Computed values

monoclinic FeO3Ti (space group No. 9); r²SCAN+U; theoretical smallest direct gap: 1.77 eV
monoclinic BaIK2Se3Y (space group No. 11); a learned potential, harmonic, on a structure that the potential relaxed and DFT didn't; lowest Γ-point optical phonon frequency from a machine-learned potential (negative if imaginary): 42 cm^-1; maximum phonon frequency at Γ from a machine-learned interatomic potential (no NAC): 201 cm^-1; minimum phonon frequency over cell-doubling q-points with a machine-learned interatomic potential (negative values denote imaginary frequencies): 22 cm^-1; largest imaginary phonon frequency from a machine-learning potential (given as negative, 0 if none): 0 cm^-1; highest phonon frequency from a machine-learned interatomic potential: 221 cm^-1; ⟨ωph⟩ (ML potential): 113 cm^-1
tetragonal Hf2MoTe2 (space group No. 139); r²SCAN, intrinsic part, bands filled at 300 K; r2SCAN SHC: -189 ħ/e S/cm; r2SCAN spin Hall conductivity with spin polarization parallel to the spin current: 113 ħ/e S/cm
cubic AsKNa2 (space group No. 225); r²SCAN+rVV10; formation energy from the elements: -0.52 eV atom⁻¹
rhombohedral Re2TiW (10-11) (space group No. 166); r2SCAN meta-GGA; electron work function: 3.80 eV
tetragonal B3Nb2O12Ta (space group No. 141); HSE06 hybrid DFT; theoretical energy band gap: 4.52 eV
tetragonal ordered TaPtIn0.5Ga0.5 (space group No. 115); r2SCAN meta-GGA; formation energy from the elements: -0.58 eV atom⁻¹
trigonal LuNa7SSe (space group No. 156); r2SCAN meta-GGA; magnetic moment: 0.00 μ_B/atom
HfTaSb (space group Pnma); r2SCAN meta-GGA; formation energy from the elements: -0.37 eV atom⁻¹
tetragonal Au2Hf (space group No. 139); r²SCAN+rVV10 (remark: the magnetic order is undecided); maximum local magnetic moment: 0.09 μB; saturation magnetic polarisation Js: 0.04 T; magnitude of the spin polarization at the Fermi level: 26 %; ferromagnetic stabilization energy relative to the lowest competing magnetic order: 3.8 meV per magnetic atom
ZrBeB (space group P-6m2), spin-orbit: if heavy; r2SCAN meta-GGA; r2SCAN electron-phonon resistivity at 300 K in the lowest-resistivity direction, including any SOC correction: 12.58 μΩ-cm; ratio of worst-direction to best-direction resistivity in r2SCAN, after any SOC correction: 1.21; phonon-limited resistivity at 77 K from the Ziman formula (r2SCAN, including any spin-orbit correction): 0.93 μΩ-cm; phonon-limited temperature coefficient of resistivity α (300 K): 0.469 % per K; τ_Drude (300 K, r2SCAN, SOC-corrected where applicable): 11.7 fs; plasma frequency (r2SCAN, with any SOC correction): 5.60 eV
tetragonal Cd2Pt5Ti (space group No. 123); r2SCAN meta-GGA; formation energy from the elements: -0.65 eV atom⁻¹
Pb3MoO6 (space group Pnma); HSE06 hybrid DFT; V/N: 19.2 Å^3/atom
MoO2F2 (space group Cmcm); r2SCAN meta-GGA; V/N: 13.3 Å^3/atom
tetragonal O6Rh2W (space group No. 136), temperature: 300; HSE06 hybrid DFT; κL,c (300 K, BTE, HSE06): 16.48 W/(m·K)
rhombohedral BaO3Ti; r²SCAN+rVV10; theoretical density: 6.03 g/cc; E_hull (compound itself excluded from the hull): -49 meV/atom; E_coh: 6.63 eV atom⁻¹; vs experiment: BaO3Ti (phase not stated): density = 5.9873 g/cm³ (powder, X-ray density, calcined at 900 C, X-ray diffraction)
monoclinic Cr12O17S (space group No. 13); r²SCAN+U; theoretical energy band gap: 2.55 eV
monoclinic ordered RuTeSe0.5S0.5 (space group No. 4); optB86b-vdW; magnetic moment: 0.00 μ_B/atom
monoclinic Cu8O8Pb3Zn (space group No. 13); r²SCAN+U; theoretical energy band gap: 1.29 eV
tetragonal MgNb2Si2 (110) (space group No. 127); r2SCAN meta-GGA; specific surface energy: 1.94 J/m^2
tetragonal CCoY (space group No. 131); r2SCAN meta-GGA; theoretical density: 5.79 g/cc; E_hull (compound itself excluded from the hull): 32 meV/atom; E_coh: 5.82 eV atom⁻¹; DOS at the Fermi level: 0.46 per eV per atom
triclinic BiCa4LaO12Ta2 (space group No. 1); HSE06 hybrid DFT; theoretical smallest direct gap: 5.02 eV
tetragonal OPt2S (space group No. 115); r2SCAN meta-GGA; bulk elastic modulus: 175 GPa
rhombohedral Ca2Pd3Zn (space group No. 166), spin-orbit: if heavy; r2SCAN meta-GGA; r2SCAN resistivity of a square wire of width 8 nm at 300 K, including any spin-orbit correction: 23.9 μΩ-cm
trigonal AgAlBe2O4 (space group No. 164); r2SCAN meta-GGA; V/N: 8.7 Å^3/atom
In2SnTa2O6 (space group Cmcm); r²SCAN+rVV10, from the optical spectrum; Drude plasma frequency: 4.69 eV
tetragonal ordered Sn0.75Ge0.25 (space group No. 115); r2SCAN meta-GGA; bulk elastic modulus: 48 GPa
BaNi3P7 (space group R3m); r2SCAN meta-GGA; magnetic moment: 0.00 μ_B/atom
Tl2MgSe2 (space group R-3m), (0001) surface; r²SCAN+rVV10; IP: 4.09 eV
LuCu6Ta7O22 (space group C2); r²SCAN+U; theoretical smallest direct gap: 2.15 eV
monoclinic As4BeCd (space group No. 7), carriers: holes, per-atom: 0.1; r2SCAN meta-GGA; r2SCAN superconducting transition temperature at a doping of 0.1 holes per atom: 7.6 K; Tc (anisotropic, r2SCAN, 0.1 holes/atom): 8.6 K; r2SCAN electron-phonon coupling constant λ at a doping of 0.1 holes per atom: 0.89; Allen–Dynes log-average phonon frequency (0.1 holes/atom, r2SCAN): 12.1 meV
Li8Sb (space group P-3m1); r2SCAN meta-GGA; modulus of rigidity: 16 GPa; Young's modulus E: 37 GPa